Relaxed structures from a DFT study of CH2CH2OH adsorbed on Mo(110) precovered with 2.3 acac per nm²

They can include metastable forms and reference structures, such as a clean host or a free molecule. Learned potentials proposed many of the starting structures, and made any amorphous part.

A slab (C22H33Mo100O9), relaxed in rev-vdW-DF2 with the first 50 atoms held:
164
Lattice="13.6343 0 0 -4.5448 12.8545 0 0 0 25" pbc="T T F"
Mo 0 0 6
Mo 2.727 0 6
Mo 5.454 0 6
Mo 8.181 0 6
Mo 10.907 0 6
Mo -0.909 2.571 6
Mo 1.818 2.571 6
Mo 4.545 2.571 6
Mo 7.272 2.571 6
Mo 9.998 2.571 6
Mo -1.818 5.142 6
Mo 0.909 5.142 6
Mo 3.636 5.142 6
Mo 6.363 5.142 6
Mo 9.089 5.142 6
Mo -2.727 7.713 6
Mo 0 7.713 6
Mo 2.727 7.713 6
Mo 5.454 7.713 6
Mo 8.181 7.713 6
Mo -3.636 10.284 6
Mo -0.909 10.284 6
Mo 1.818 10.284 6
Mo 4.545 10.284 6
Mo 7.272 10.284 6
Mo 0.909 1.286 8.226
Mo 3.636 1.286 8.226
Mo 6.363 1.286 8.226
Mo 9.089 1.286 8.226
Mo 11.816 1.286 8.226
Mo 0 3.856 8.226
Mo 2.727 3.856 8.226
Mo 5.454 3.856 8.226
Mo 8.181 3.856 8.226
Mo 10.907 3.856 8.226
Mo -0.909 6.427 8.226
Mo 1.818 6.427 8.226
Mo 4.545 6.427 8.226
Mo 7.272 6.427 8.226
Mo 9.999 6.427 8.226
Mo -1.818 8.998 8.226
Mo 0.909 8.998 8.226
Mo 3.636 8.998 8.226
Mo 6.363 8.998 8.226
Mo 9.089 8.998 8.226
Mo -2.727 11.569 8.226
Mo 0 11.569 8.226
Mo 2.727 11.569 8.226
Mo 5.454 11.569 8.226
Mo 8.181 11.569 8.226
Mo 7.28 2.539 10.422
Mo 4.533 2.589 10.442
Mo 0.887 5.12 10.429
Mo 6.34 5.119 10.417
Mo -0.003 7.733 10.447
Mo 10.909 7.7 10.409
Mo 4.524 10.267 10.427
Mo 10 10.26 10.403
Mo 2.728 0.009 10.469
Mo 5.489 0 10.465
Mo 8.2 0 10.496
Mo 10.898 0.029 10.473
Mo -0.887 2.558 10.48
Mo 1.818 2.57 10.482
Mo 10.012 2.585 10.454
Mo 9.078 5.128 10.463
Mo 11.813 5.135 10.476
Mo 3.618 5.172 10.467
Mo 2.718 7.729 10.493
Mo 5.453 7.728 10.451
Mo 8.164 7.708 10.461
Mo -0.915 10.291 10.458
Mo 1.818 10.272 10.453
Mo 7.258 10.305 10.452
Mo -4.528 12.845 10.477
Mo 5.504 3.818 12.536
Mo 9.105 9.003 12.548
Mo 11.815 1.191 12.626
Mo 3.692 1.272 12.604
Mo 6.365 1.392 12.618
Mo -0.011 3.776 12.636
Mo 8.203 3.93 12.615
Mo -0.904 6.448 12.605
Mo 1.676 6.493 12.641
Mo 9.997 6.499 12.627
Mo -1.851 9.006 12.615
Mo 3.571 8.99 12.639
Mo 5.462 11.481 12.641
Mo 0.049 11.639 12.574
Mo 8.194 11.596 12.56
Mo 0.985 1.308 12.722
Mo 9.109 1.399 12.688
Mo 11.003 3.9 12.654
Mo 2.694 3.983 12.693
Mo 4.586 6.452 12.662
Mo 7.211 6.457 12.655
Mo 0.84 9.078 12.688
Mo 6.395 9.076 12.685
Mo -2.721 11.52 12.685
Mo 2.792 11.57 12.733
O 9.542 4.795 14.07
O 4.494 4.856 14.09
O 7.647 1.025 14.236
O 10.404 0.924 14.307
O 2.431 1.119 14.323
O 3.714 7.519 14.256
O 7.757 9.046 14.305
O -0.688 9.34 14.368
C 8.268 5.307 14.527
C 8.417 6.771 14.466
C -1.47 11.648 14.5
C -1.319 3.885 14.642
C 7.331 7.744 14.628
C -1.761 10.208 14.641
C 3.296 4.487 14.748
C 2.471 7.005 14.694
H 9.455 7.158 14.704
H -0.393 11.967 14.667
C 5.698 12.423 14.662
C 3.057 12.546 14.73
C -2.501 12.678 14.707
H -0.274 3.463 14.765
C 2.323 5.566 14.819
O -0.892 6.277 14.825
C 4.358 11.886 14.807
H 11.692 3.081 15.077
H 7.771 12.123 15.177
H -1.103 7.127 15.262
H 1.429 5.293 15.387
H 1.778 8.924 15.436
H 4.335 10.954 15.381
C -1.462 5.116 15.518
H 4.162 2.727 15.625
H 7.836 3.462 15.566
C 6.769 11.938 15.606
H 5.725 0.043 15.725
C 7.737 4.548 15.722
H 11.111 5.313 15.73
H 5.612 8.468 15.71
H -2.643 8.555 15.694
H 9.973 9.986 15.693
H 0.432 0.706 15.817
C 6.416 7.727 15.83
C 1.879 7.88 15.776
C -2.619 9.654 15.764
H 6.681 10.863 15.804
C 3.496 3.554 15.909
H 6.67 4.761 15.867
C 2.149 12.419 15.93
H 5.936 6.749 15.958
C -3.347 12.782 15.956
H 0.893 7.52 16.092
H 2.534 3.12 16.217
H 1.973 11.362 16.176
H -3.853 11.851 16.223
H -0.914 5.024 16.474
H 8.285 4.826 16.642
H 6.714 12.495 16.563
H 2.55 7.868 16.656
H 6.992 7.966 16.744
H 7.143 0.06 16.812
H 1.84 0.228 16.805
H 3.934 4.091 16.771
H -2.211 9.936 16.752

A slab (C22H33Mo100O9), relaxed in rev-vdW-DF2 with the first 50 atoms held:
164
Lattice="13.6343 0 0 -4.5448 12.8545 0 0 0 25" pbc="T T F"
Mo 0 0 6
Mo 2.727 0 6
Mo 5.454 0 6
Mo 8.181 0 6
Mo 10.907 0 6
Mo -0.909 2.571 6
Mo 1.818 2.571 6
Mo 4.545 2.571 6
Mo 7.272 2.571 6
Mo 9.998 2.571 6
Mo -1.818 5.142 6
Mo 0.909 5.142 6
Mo 3.636 5.142 6
Mo 6.363 5.142 6
Mo 9.089 5.142 6
Mo -2.727 7.713 6
Mo 0 7.713 6
Mo 2.727 7.713 6
Mo 5.454 7.713 6
Mo 8.181 7.713 6
Mo -3.636 10.284 6
Mo -0.909 10.284 6
Mo 1.818 10.284 6
Mo 4.545 10.284 6
Mo 7.272 10.284 6
Mo 0.909 1.286 8.226
Mo 3.636 1.286 8.226
Mo 6.363 1.286 8.226
Mo 9.089 1.286 8.226
Mo 11.816 1.286 8.226
Mo 0 3.856 8.226
Mo 2.727 3.856 8.226
Mo 5.454 3.856 8.226
Mo 8.181 3.856 8.226
Mo 10.907 3.856 8.226
Mo -0.909 6.427 8.226
Mo 1.818 6.427 8.226
Mo 4.545 6.427 8.226
Mo 7.272 6.427 8.226
Mo 9.999 6.427 8.226
Mo -1.818 8.998 8.226
Mo 0.909 8.998 8.226
Mo 3.636 8.998 8.226
Mo 6.363 8.998 8.226
Mo 9.089 8.998 8.226
Mo -2.727 11.569 8.226
Mo 0 11.569 8.226
Mo 2.727 11.569 8.226
Mo 5.454 11.569 8.226
Mo 8.181 11.569 8.226
Mo 4.53 2.575 10.446
Mo 7.264 2.55 10.434
Mo 0.883 5.13 10.422
Mo 6.341 5.114 10.421
Mo -2.72 7.708 10.412
Mo 0.004 7.732 10.446
Mo 1.818 10.274 10.448
Mo 4.523 10.262 10.423
Mo 10.003 10.264 10.41
Mo 2.728 0.006 10.479
Mo 5.482 0.004 10.466
Mo 8.188 0.006 10.497
Mo 10.886 0.031 10.47
Mo -0.893 2.561 10.472
Mo 1.801 2.564 10.455
Mo 10.008 2.588 10.454
Mo 9.082 5.133 10.467
Mo 11.813 5.145 10.48
Mo 3.618 5.157 10.49
Mo 2.739 7.705 10.483
Mo 5.461 7.724 10.454
Mo 8.172 7.711 10.46
Mo -0.917 10.303 10.469
Mo 7.254 10.302 10.453
Mo 9.089 12.843 10.461
Mo 11.802 1.194 12.624
Mo 3.686 1.267 12.595
Mo 6.363 1.397 12.626
Mo -0.03 3.8 12.621
Mo 2.69 3.949 12.639
Mo 5.499 3.875 12.583
Mo 8.209 3.951 12.619
Mo -0.91 6.471 12.636
Mo 7.246 6.474 12.64
Mo 10.032 6.527 12.635
Mo -1.83 9.028 12.626
Mo 0.916 9.044 12.592
Mo 3.572 8.983 12.642
Mo 9.116 9.025 12.551
Mo 5.443 11.478 12.643
Mo 0.03 11.639 12.646
Mo 8.169 11.597 12.55
Mo 0.937 1.289 12.709
Mo 9.091 1.401 12.674
Mo 11.006 3.899 12.651
Mo 4.606 6.433 12.656
Mo 1.7 6.453 12.661
Mo 6.404 9.089 12.687
Mo -2.767 11.554 12.691
Mo 2.771 11.581 12.715
O 9.579 4.821 14.054
O -0.441 9.82 14.13
O 3.686 7.492 14.231
O 10.385 0.919 14.294
O 7.631 1.116 14.272
O 2.336 1.282 14.31
O 4.837 4.984 14.258
O 7.765 9.054 14.308
C 8.302 5.318 14.526
C 8.441 6.785 14.462
C -1.537 11.858 14.479
C -1.295 3.825 14.631
C 7.345 7.748 14.621
C -1.694 10.394 14.55
H -0.249 3.394 14.722
C 3.585 4.441 14.652
C 2.507 6.873 14.706
H 9.47 7.18 14.723
H -0.5 12.246 14.711
C 5.651 12.425 14.655
C 3.009 12.617 14.694
C -2.619 12.836 14.658
C 2.492 5.413 14.756
C 4.293 11.911 14.758
O -1.018 6.293 14.872
H 11.72 3.011 15.054
H -0.151 6.595 15.204
H 7.696 12.09 15.24
H 4.243 10.984 15.341
H 1.659 5.029 15.356
C -1.416 5.036 15.533
H 1.586 8.663 15.546
H 4.477 2.7 15.565
H 7.899 3.471 15.574
H -2.167 8.581 15.617
C 6.68 11.928 15.637
H 5.697 0.124 15.728
C 7.8 4.558 15.731
H 5.626 8.468 15.7
H 0.265 0.74 15.804
C 3.745 3.485 15.812
H 11.172 5.184 15.834
C 6.415 7.709 15.81
C -2.265 9.67 15.751
H 6.565 10.854 15.834
C 1.079 0.007 15.908
H 6.736 4.771 15.895
H 5.918 6.735 15.897
C 1.918 7.659 15.857
H -3.335 9.893 15.867
C 2.105 12.454 15.896
H 2.792 2.994 16.051
H 1.89 11.392 16.085
H -3.909 11.884 16.126
H 1.073 7.142 16.342
H -0.799 4.959 16.446
H 8.37 4.84 16.636
H 2.689 7.775 16.643
H 6.598 12.486 16.591
H 4.102 4.033 16.706
H 6.98 7.913 16.739
H -1.734 9.962 16.676
H 7.123 0.031 16.798
H 1.706 0.306 16.77

A slab (C22H33Mo100O9), relaxed in rev-vdW-DF2 with the first 50 atoms held:
164
Lattice="13.6343 0 0 -4.5448 12.8545 0 0 0 25" pbc="T T F"
Mo 0 0 6
Mo 2.727 0 6
Mo 5.454 0 6
Mo 8.181 0 6
Mo 10.907 0 6
Mo -0.909 2.571 6
Mo 1.818 2.571 6
Mo 4.545 2.571 6
Mo 7.272 2.571 6
Mo 9.998 2.571 6
Mo -1.818 5.142 6
Mo 0.909 5.142 6
Mo 3.636 5.142 6
Mo 6.363 5.142 6
Mo 9.089 5.142 6
Mo -2.727 7.713 6
Mo 0 7.713 6
Mo 2.727 7.713 6
Mo 5.454 7.713 6
Mo 8.181 7.713 6
Mo -3.636 10.284 6
Mo -0.909 10.284 6
Mo 1.818 10.284 6
Mo 4.545 10.284 6
Mo 7.272 10.284 6
Mo 0.909 1.286 8.226
Mo 3.636 1.286 8.226
Mo 6.363 1.286 8.226
Mo 9.089 1.286 8.226
Mo 11.816 1.286 8.226
Mo 0 3.856 8.226
Mo 2.727 3.856 8.226
Mo 5.454 3.856 8.226
Mo 8.181 3.856 8.226
Mo 10.907 3.856 8.226
Mo -0.909 6.427 8.226
Mo 1.818 6.427 8.226
Mo 4.545 6.427 8.226
Mo 7.272 6.427 8.226
Mo 9.999 6.427 8.226
Mo -1.818 8.998 8.226
Mo 0.909 8.998 8.226
Mo 3.636 8.998 8.226
Mo 6.363 8.998 8.226
Mo 9.089 8.998 8.226
Mo -2.727 11.569 8.226
Mo 0 11.569 8.226
Mo 2.727 11.569 8.226
Mo 5.454 11.569 8.226
Mo 8.181 11.569 8.226
Mo 7.28 2.539 10.422
Mo 4.532 2.59 10.442
Mo 0.887 5.12 10.429
Mo 6.34 5.119 10.417
Mo -0.004 7.733 10.447
Mo 10.909 7.7 10.409
Mo 4.524 10.267 10.427
Mo 10 10.261 10.403
Mo 2.728 0.009 10.469
Mo 5.489 0 10.464
Mo 8.201 0.001 10.495
Mo 10.898 0.03 10.473
Mo -0.886 2.558 10.48
Mo 1.817 2.57 10.481
Mo 10.012 2.585 10.453
Mo 9.079 5.128 10.463
Mo 11.813 5.136 10.475
Mo 3.618 5.173 10.467
Mo 2.718 7.73 10.492
Mo 5.453 7.728 10.451
Mo 8.164 7.708 10.462
Mo -0.915 10.292 10.458
Mo 1.818 10.273 10.454
Mo 7.258 10.306 10.453
Mo -4.528 12.845 10.477
Mo 5.504 3.819 12.537
Mo 9.105 9.003 12.548
Mo 11.815 1.192 12.625
Mo 3.693 1.273 12.604
Mo 6.361 1.39 12.614
Mo -0.013 3.777 12.636
Mo 8.202 3.93 12.615
Mo -0.905 6.449 12.605
Mo 1.675 6.494 12.64
Mo 9.997 6.499 12.628
Mo -1.85 9.007 12.615
Mo 3.571 8.99 12.639
Mo 5.463 11.481 12.641
Mo 0.05 11.638 12.573
Mo 8.195 11.596 12.56
Mo 0.985 1.31 12.723
Mo 9.109 1.4 12.69
Mo 11.002 3.899 12.655
Mo 2.694 3.983 12.693
Mo 4.585 6.453 12.661
Mo 7.211 6.457 12.654
Mo 0.84 9.078 12.69
Mo 6.396 9.076 12.684
Mo -2.721 11.521 12.687
Mo 2.794 11.571 12.735
O 9.542 4.795 14.071
O 4.493 4.857 14.09
O 7.647 1.007 14.226
O 10.405 0.921 14.308
O 2.433 1.118 14.322
O 3.716 7.522 14.256
O 7.757 9.046 14.305
O -0.688 9.336 14.37
C 8.268 5.307 14.527
C 8.417 6.772 14.466
C -1.467 11.646 14.5
C -1.319 3.887 14.643
C 7.331 7.744 14.628
C -1.76 10.206 14.642
C 3.294 4.49 14.748
C 2.472 7.01 14.693
H 9.455 7.157 14.704
H -0.389 11.963 14.666
C 5.702 12.419 14.663
C 3.062 12.534 14.736
C -2.498 12.676 14.708
H -0.275 3.463 14.767
C 2.323 5.571 14.818
O -0.889 6.278 14.825
C 4.364 11.88 14.814
H 11.69 3.083 15.076
H 7.778 12.123 15.17
H -1.1 7.129 15.261
H 1.428 5.299 15.387
H 1.779 8.93 15.433
H 4.345 10.947 15.387
C -1.461 5.118 15.517
H 4.158 2.73 15.625
H 7.837 3.463 15.567
C 6.778 11.936 15.603
H 5.729 0.037 15.726
C 7.736 4.549 15.722
H 11.111 5.317 15.728
H 5.613 8.468 15.712
H -2.646 8.555 15.694
H 9.973 9.989 15.692
H 0.438 0.706 15.82
C 6.417 7.727 15.83
C 1.88 7.886 15.774
C -2.619 9.654 15.763
H 6.691 10.86 15.801
C 3.492 3.558 15.909
H 6.668 4.762 15.865
C 2.153 12.416 15.936
H 5.936 6.749 15.957
C -3.34 12.783 15.958
H 0.894 7.526 16.089
H 2.53 3.125 16.218
H 1.976 11.36 16.189
H -3.845 11.852 16.23
H -0.915 5.027 16.474
H 8.282 4.829 16.643
H 6.726 12.492 16.559
H 2.551 7.876 16.654
H 6.992 7.965 16.744
H 7.145 0.063 16.815
H 1.85 0.232 16.805
H 3.932 4.095 16.771
H -2.212 9.935 16.752

A slab (C22H33Mo100O9), relaxed in rev-vdW-DF2 with the first 50 atoms held:
164
Lattice="13.6343 0 0 -4.5448 12.8545 0 0 0 25" pbc="T T F"
Mo 0 0 6
Mo 2.727 0 6
Mo 5.454 0 6
Mo 8.181 0 6
Mo 10.907 0 6
Mo -0.909 2.571 6
Mo 1.818 2.571 6
Mo 4.545 2.571 6
Mo 7.272 2.571 6
Mo 9.998 2.571 6
Mo -1.818 5.142 6
Mo 0.909 5.142 6
Mo 3.636 5.142 6
Mo 6.363 5.142 6
Mo 9.089 5.142 6
Mo -2.727 7.713 6
Mo 0 7.713 6
Mo 2.727 7.713 6
Mo 5.454 7.713 6
Mo 8.181 7.713 6
Mo -3.636 10.284 6
Mo -0.909 10.284 6
Mo 1.818 10.284 6
Mo 4.545 10.284 6
Mo 7.272 10.284 6
Mo 0.909 1.286 8.226
Mo 3.636 1.286 8.226
Mo 6.363 1.286 8.226
Mo 9.089 1.286 8.226
Mo 11.816 1.286 8.226
Mo 0 3.856 8.226
Mo 2.727 3.856 8.226
Mo 5.454 3.856 8.226
Mo 8.181 3.856 8.226
Mo 10.907 3.856 8.226
Mo -0.909 6.427 8.226
Mo 1.818 6.427 8.226
Mo 4.545 6.427 8.226
Mo 7.272 6.427 8.226
Mo 9.999 6.427 8.226
Mo -1.818 8.998 8.226
Mo 0.909 8.998 8.226
Mo 3.636 8.998 8.226
Mo 6.363 8.998 8.226
Mo 9.089 8.998 8.226
Mo -2.727 11.569 8.226
Mo 0 11.569 8.226
Mo 2.727 11.569 8.226
Mo 5.454 11.569 8.226
Mo 8.181 11.569 8.226
Mo 0.022 0.004 10.442
Mo 5.481 0.028 10.423
Mo 8.199 0.002 10.42
Mo 9.079 5.128 10.44
Mo -1.813 5.16 10.418
Mo 0.915 5.156 10.438
Mo 6.377 5.158 10.415
Mo -0.022 7.722 10.447
Mo 5.461 7.687 10.411
Mo 10.893 7.71 10.437
Mo -3.602 10.313 10.428
Mo 6.354 12.848 10.437
Mo 2.763 0.005 10.456
Mo 1.8 2.556 10.466
Mo 4.514 2.587 10.499
Mo 7.277 2.575 10.458
Mo 10.012 2.55 10.481
Mo 12.715 2.567 10.485
Mo 3.631 5.122 10.498
Mo 2.725 7.71 10.468
Mo 8.172 7.718 10.491
Mo -0.909 10.296 10.487
Mo 1.795 10.295 10.466
Mo 4.531 10.292 10.457
Mo 7.265 10.274 10.475
Mo 6.412 1.287 12.541
Mo 3.634 8.945 12.542
Mo 0.883 1.174 12.611
Mo 9.09 1.282 12.643
Mo 8.138 3.908 12.587
Mo 10.855 3.929 12.648
Mo 1.726 6.388 12.632
Mo 4.515 6.368 12.646
Mo 10.04 6.411 12.626
Mo -0.884 6.455 12.584
Mo 0.875 8.973 12.646
Mo 9.103 9.003 12.646
Mo 8.125 11.487 12.615
Mo -2.745 11.573 12.63
Mo 2.704 11.575 12.644
Mo 11.815 1.187 12.655
Mo 3.68 1.38 12.659
Mo -0.074 3.832 12.651
Mo 2.609 3.83 12.697
Mo 5.569 3.899 12.681
Mo 7.345 6.442 12.662
Mo 6.188 8.919 12.652
Mo -1.897 8.963 12.675
Mo 5.414 11.514 12.652
Mo 0.043 11.682 12.696
O 2.377 9.905 14.043
O 10.49 1.667 14.237
O 7.101 7.898 14.247
O -0.385 1.472 14.253
O 3.552 2.812 14.305
O 2.392 5.316 14.302
O 5.795 10.317 14.319
O -2.239 10.44 14.336
C -1.968 7.15 14.471
C 0.149 10.389 14.483
C 8.226 10.088 14.553
C 1.516 10.955 14.555
C 7.012 10.953 14.604
C -1.076 11.179 14.641
C -0.317 2.825 14.674
C 10.675 2.997 14.668
C 4.74 3.467 14.693
C 3.642 5.874 14.661
H 10.748 6.511 14.678
H -2.322 8.17 14.743
C 8.259 8.599 14.666
H 0.097 9.291 14.738
C 12.027 3.504 14.77
C 4.744 4.922 14.767
H 9.049 10.513 15.144
H -0.293 5.923 15.223
H 8.63 3.297 15.303
H 5.6 5.313 15.328
H 5.755 1.683 15.37
H 12.058 4.411 15.377
C -0.955 6.751 15.545
H 2.768 7.667 15.491
H 1.603 2.544 15.628
H -2.248 12.682 15.629
C 5.51 2.695 15.737
C 9.655 3.425 15.695
H -0.291 7.612 15.748
H 3.147 11.843 15.663
H 6.058 12.564 15.685
C 0.631 3.011 15.838
C 3.53 6.916 15.751
C 2.097 11.55 15.818
C 6.914 11.882 15.792
C -1.319 12.115 15.801
H 8.96 6.941 15.862
H 4.489 7.439 15.886
C 8.802 8.026 15.949
H 7.822 12.496 15.882
H -0.505 12.84 15.92
H 6.451 3.201 15.991
H 0.819 4.079 16.021
H 9.796 4.476 15.981
H 1.537 12.441 16.126
H 9.751 8.495 16.241
H 9.751 2.797 16.602
H 2.056 10.81 16.64
H 4.903 2.595 16.657
O -1.679 6.378 16.738
H 3.249 6.442 16.712
H 6.787 11.289 16.717
H -1.426 11.543 16.742
H 0.202 2.561 16.753
H 8.069 8.199 16.758
H -1.033 6.093 17.408
